Calculated properties

When GaN(10-10), with one NH2 on each top Ga and one H on each top N, after adsorbing 1.0 HCl per nm² (0.99 nm² cell) is calculated with RPBE//r2SCAN+rVV10, the E_vac(modified) − E_vac(unmodified), each relative to the potential deep in the slab is 0.79 eV.
When rutile GeO2 with 2.8 substitutions per nm² (2 Br for one O) on its originally clean (110) facet (in-plane supercell area: 1.07 nm2) is calculated with HSE06//r2SCAN+rVV10 (remark: sensitive to the slab's thickness), the E_vac(modified) − E_vac(unmodified), each relative to the potential deep in the slab is -0.24 eV.
When Ge(100)-(2×1):H (one H on each dimer atom) after adsorbing 0.8 HF per nm² (in-plane supercell area: 1.28 nm2) is calculated with HSE06//r2SCAN+rVV10 (remark: a rebuilt layer, which a real surface needn't reach; r2SCAN+rVV10 missed its lab check on level shifts), the E_vac(modified) − E_vac(unmodified), each relative to the potential deep in the slab is 0.31 eV.
We ran r2SCAN+rVV10 on initially clean GaAs(110) after adsorption of 4.4 O atoms per nm² (in-plane supercell area: 1.35 nm2) (remark: a rebuilt layer, which a real surface needn't reach; this method missed its lab check on level shifts) and found that its E_vac(modified) − E_vac(unmodified), each relative to the potential deep in the slab is 0.05 eV.